GeSi₂N₄ in P2₁/m, monoclinic, (010) slab, 7.4 Å film / hybrid DFT (HSE06) / ionization potential (IP): 6.66 eV
calcite-type chromium borate, P dopant on an O site, 1 in 24 / DFT-PBEsol / calculated largest spacing between adjacent energy levels near the Fermi level: 0.935 eV / calculated occupied-unoccupied gap: 0.935 eV
MoSi2-type CuZr₂, (110) slab, 4.5 Å film / DFT-PBEsol / calculated band gap: 0.00 eV; vs expt.: bulk CuZr2 (I4/mmm): band gap 0 eV (a metal, no gap)
LaSH in P4/nmm, tetragonal, (100) slab, 12.2 Å film / HSE06@PBE / calculated direct gap E_g,dir: 1.701 eV